{"compound": "Ba₄RhAg", "space_group": "#15", "method": "r²SCAN+rVV10", "bulk modulus [GPa]": 15}
{"compound": "SrCrN3", "space_group": "Cmcm", "method": "r²SCAN", "theoretical band gap [eV]": 0.00}
{"compound": "LiVIrGa", "space_group": "#216", "method": "r²SCAN", "energy above hull [meV/atom]": 0.0, "cohesive energy [eV/atom]": 4.64, "density [g/cm³]": 10.12, "formation energy with spin-orbit coupling [eV/atom]": -0.580}
{"compound": "KTlTe₅", "space_group": "#8", "method": "r²SCAN+rVV10", "theoretical band gap with spin-orbit coupling [eV]": 0.00}